Simulation summary

| Formula | Case | Functional | Remark | Result |
|---|---|---|---|---|
| the reaction CH4* → CH3* + H* on Mo(321) precovered with 5.4 C per nm² | 1.11 nm² cell | harmonic transition-state theory on optB88-vdW//rev-vdW-DF2 | the same calculation in rev-vdW-DF2 missed its lab check on clean surfaces' barriers; the layer has a lower arrangement that the search missed; the surface itself rearranges; counts from the reactant's rearranged layer; any barrier to entering the layer is left out | log10 of the reaction probability per collision from the gas (300 °C, if the layer doesn't block it) -0.9 |
| reaction HCl* → Cl* + H* on Si-terminated C54-TiSi2(111) precovered with 7.3 Cl per nm² | 1.36 nm² cell | harmonic transition-state theory on rev-vdW-DF2 | this method missed its lab check on clean surfaces' barriers; the layer has a lower arrangement that the search missed; the surface itself rearranges; counts from the reactant's rearranged layer; the top may be too high, as its layer is in a higher form than the reactant's; may include a further rebuilding of the surface | log10 of the reaction probability per collision from the gas (300 °C, if the layer doesn't block it) -2.7 |
| H loss from adsorbed NH₃ to give NH₂* and H* on Ru(0001) after preadsorption of 1.9 C5H5 per nm² | 1.59 nm² cell | harmonic transition-state theory on optB88-vdW//rev-vdW-DF2 | the same calculation in rev-vdW-DF2 missed its lab check on clean surfaces' barriers; any barrier to entering the layer is left out | log10 of the reaction probability per collision from the gas (300 °C, if the layer doesn't block it) -4.1 |
| the reaction Rh(cod)(Cp)* → Rh(cyclo[CCHCHCHCH])(cod)* + H* on Rh(111) precovered with 10.2 H per nm² | 1.57 nm² cell, cod: 1,5-cyclooctadiene | harmonic transition-state theory on optB88-vdW//rev-vdW-DF2 | the same calculation in rev-vdW-DF2 missed its lab check on clean surfaces' barriers; the barrier may be too high, as the path starts above the reactants' lowest state; any barrier to entering the layer is left out; may be too fast, as any rise to the separated fragments isn't counted | log10 of the reaction probability per collision from the gas (300 °C, if the layer doesn't block it) 0.0 |
| the reaction Al(C2H5)3* → Al(C2H5)2* + C2H5* on Al/Ni-terminated NiAl(110) precovered with 4.3 CO per nm² | 0.94 nm² cell | harmonic transition-state theory on rev-vdW-DF2 | this method missed its lab check on clean surfaces' barriers; may be too fast, as any rise to the separated fragments isn't counted | log10 of the reaction probability per collision from the gas (300 °C, if the layer doesn't block it) 0.0 |
| reaction TaCp(CO)4* → TaCp(CO)3* + CO* on Si-terminated TaSi2(10-12) | - | harmonic transition-state theory on r2SCAN+rVV10//rev-vdW-DF2 | the same calculation in rev-vdW-DF2 missed its lab check on barriers; no saddle, and the path may rise further | log10 of the reaction probability per collision from the gas (300 °C) 0.0 |
| reaction Cu(dmap)2* → Cu(CH3N(CH3)CH2CH(CH2)O)(dmap)* + H* on Al-terminated θ-CuAl2(001) precovered with 21.9 Cu per nm² | 1.83 nm² cell, dmap: 1-dimethylamino-2-propoxide | harmonic transition-state theory on optB88-vdW//rev-vdW-DF2 | the same calculation in rev-vdW-DF2 missed its lab check on clean surfaces' barriers; the layer has a lower arrangement that the search missed; the barrier may be far too high, as the path may not begin at the reactant's lowest pose; the surface itself rearranges; the layer rearranges into a lower form than its reference; the layer is metastable; may be too fast, as any rise to the separated fragments isn't counted | log10 of the reaction probability per collision from the gas (300 °C) 0.0 |
| the reaction MoO2I2* → MoO2I* + I* on Si-terminated tetragonal MoSi2(112) | - | harmonic transition-state theory on RPBE//rev-vdW-DF2 | the barrier may be too low, as DFT didn't follow the whole path | log10 of the reaction probability per collision from the gas (300 °C) 0.0 |
| the reaction Al(CH3)3* → Al(CH3)2* + CH3* on Al/Sc-terminated Al3Sc(111) precovered with 16.4 Al per nm² | 1.16 nm² cell | harmonic transition-state theory on rev-vdW-DF2 | this method missed its lab check on clean surfaces' barriers; the surface itself rearranges; only an estimate, as no saddle converged | log10 of the reaction probability per collision from the gas (300 °C) 0.0 |
| surface reaction Al(C₂H₅)₂I* → Al(C₂H₅)₂* + I* on the Al-terminated γ-TiAl(110) surface | - | harmonic transition-state theory on rev-vdW-DF2 | this method missed its lab check on barriers; no saddle was found on the path; a reactant or product has no intact minimum; further bonds break past the saddle | log10 of the reaction probability per collision from the gas (300 °C) 0.0 |
| reaction AlH2(Me-amd)* → AlH(Me-amd)* + H* on Ir(111) | Me-amd: N,N'-dimethylacetamidinate | harmonic transition-state theory on optB88-vdW//rev-vdW-DF2 | the same calculation in rev-vdW-DF2 missed its lab check on barriers | log10 of the reaction probability per collision from the gas (300 °C) 0.0 |
| the reaction RuO2* → RuO* + O* on Al-terminated RuAl(100) precovered with 20.5 O per nm² | 1.07 nm² cell | harmonic transition-state theory on RPBE//rev-vdW-DF2 | the layer has a lower arrangement that the search missed; the surface itself rearranges; the layer rearranges into a higher form than its reference, and a lower one may exist; may include a further rebuilding of the surface; no saddle, and the path may rise further | log10 of the reaction probability per collision from the gas (300 °C, if the layer doesn't block it) -21.0 |
| AlHF₂* dissociation to AlHF* + F* on the IrAl(110) surface exposing both Al and Ir | - | harmonic transition-state theory on rev-vdW-DF2 | this method missed its lab check on barriers; the saddle has no imaginary mode on a rigid slab | log10 of the reaction probability per collision from the gas (300 °C) 0.0 |
| MoCl₅(a) → MoCl₄(a) + Cl(a) on Si-terminated Mo₃Si(110) predosed to a coverage of 5.2 I atoms/nm² | 1.35 nm² cell | harmonic transition-state theory on RPBE//rev-vdW-DF2 | any barrier to entering the layer is left out; may be too fast, as any rise to the separated fragments isn't counted | log10 of the reaction probability per collision from the gas (300 °C, if the layer doesn't block it) -6.2 |